compound & space group & functional & result \\
\hline
Bi2Sc3As & No. 70 & r2SCAN+rVV10 & nearest neighbours (Sc–As) 2.77 Å; nearest neighbours (Sc–Bi) 2.91 Å \\
Zn7(SO4)2(OH)10 & P-1 & r2SCAN & nearest neighbours (H–O) 0.97 Å; nearest neighbours (S–O) 1.46 Å; nearest neighbours (Zn–O) 1.94 Å \\
AlBiSeCl4 & No. 82 & r2SCAN+rVV10 & nearest neighbours (Al–Cl) 2.12 Å; nearest neighbours (Bi–Se) 2.77 Å \\
CdAgNaSe2 & No. 156 & r2SCAN+rVV10 & nearest neighbours (Ag–Se) 2.65 Å; nearest neighbours (Cd–Se) 2.69 Å; nearest neighbours (Na–Se) 2.95 Å \\
SnVNi2 & No. 12 & r2SCAN & nearest neighbours (Ni–Sn) 2.59 Å; nearest neighbours (Ni–V) 2.60 Å \\
YCl2F & No. 71 & r2SCAN+rVV10 & nearest neighbours (Y–F) 2.16 Å; nearest neighbours (Y–Cl) 2.66 Å \\
Bi4InCa & No. 63 & r2SCAN+rVV10 & nearest neighbours (Bi–Bi) 3.08 Å; nearest neighbours (In–Bi) 3.31 Å; nearest neighbours (Ca–In) 3.33 Å \\
Zr3Ni2 & P4/mbm & r2SCAN & nearest neighbours (Ni–Ni) 2.57 Å; nearest neighbours (Zr–Ni) 2.71 Å \\
In3SeS3 & No. 217 & r2SCAN & nearest neighbours (In–S) 2.68 Å; nearest neighbours (In–Se) 2.68 Å \\
MgCr2O10P2 & No. 2 & r2SCAN+U & nearest neighbours (P–O) 1.51 Å; nearest neighbours (Cr–O) 1.83 Å; nearest neighbours (Mg–O) 2.02 Å \\
Ga5Sr3 & No. 63 & r2SCAN & nearest neighbours (Ga–Ga) 2.71 Å; nearest neighbours (Sr–Ga) 3.20 Å \\
Co2Na7RbO6 & No. 12 & r2SCAN & nearest neighbours (Co–O) 1.81 Å; nearest neighbours (Na–O) 2.23 Å; nearest neighbours (Rb–Na) 3.09 Å \\
Ga2Mn5V & No. 139 & r2SCAN & nearest neighbours (Mn–Mn) 2.64 Å; nearest neighbours (V–Mn) 2.64 Å; nearest neighbours (Mn–Ga) 2.66 Å \\
Sr2SiF8 & No. 12 & r2SCAN & nearest neighbours (Si–F) 1.66 Å; nearest neighbours (Sr–F) 2.38 Å \\
YHo2Cs3S6 & No. 12 & r2SCAN+rVV10 & nearest neighbours (Ho–S) 2.75 Å; nearest neighbours (Y–S) 2.76 Å; nearest neighbours (Cs–S) 3.45 Å \\
Ag3Na2Cl8 & No. 12 & r2SCAN+rVV10 & nearest neighbours (Ag–Cl) 2.41 Å; nearest neighbours (Na–Cl) 2.79 Å \\